Simulation summary

compound & symmetry & case & theory & remark & formation energy [eV/atom] \\
\hline
Sn₄Ge₃Si₅ & No. 8 & - & SevenNet-l3i5 (machine-learned potential) & - & 0.2 \\
Sc₂HfO₅ & No. 36 & - & DFT (PBEsol) & - & -3.6 \\
Ag₂HfMoF₁₂ & No. 65 & - & rev-vdW-DF2 & - & -2.6 \\
hafnium silicon telluride & No. 129 & - & rev-vdW-DF2 & - & -0.8 \\
V2S3Te & P3m1 & - & PBE+D3(BJ) & - & -0.8 \\
Pb₂TiRuO₆ & No. 25 & - & SevenNet-0 (machine-learned potential) & - & -1.7 \\
Fe₄SbP & No. 99 & - & PW91 & doubtful: it includes the strain energy of another functional's geometry & 0.0 \\
Rb₄HgP₂ & No. 166 & - & DFT-LDA & doubtful: it includes the strain energy of another functional's geometry & -0.4 \\
MoSnTe4 & P3m1 & - & rev-vdW-DF2 & - & 0.0 \\
NbWSe₄ & - & two-dimensional crystal & r2SCAN meta-GGA & doubtful: it includes the strain energy of another functional's geometry & -0.8 \\
HfNb₃O₈ & No. 12 & - & DFT (PBE) & - & -2.8 \\
NbW2PdSi5 & Cm & - & PET-OMat-S (machine-learned potential) & - & -0.2 \\